DFT results

CuAlSnS4 [Imma] by r²SCAN → upper limit of the phonon spectrum 422 cm⁻¹, maximum ω_LO(Γ) 419 cm⁻¹, phonon band centre 230 cm⁻¹, Debye temp. (from avg. phonon frequency) 441 K, width of the widest forbidden frequency range between phonon bands 0 cm⁻¹, zero-point energy correction 42.7 meV per atom